r2SCAN on r2SCAN+rVV10 geometries gives a vacuum-separated ZrO2 (001) slab containing 6 cation planes and constructed from the non-centrosymmetric orthorhombic structure (space group Pca2_1) (polarization along c, 1×2 surface cell, positive and negative polar surfaces bearing 2 OH⁻ and 2 H⁺ respectively, In-doped (2 on Zr sites, with 1 O vacancy, per 53 Å² cell), dopants in the surface cation layer on the positive side) (remark: not checked against measurements; includes a lasting rearrangement of the host) a solution energy per In, taking up bixbyite In2O3 and giving off monoclinic ZrO2 of 0.075 eV per In.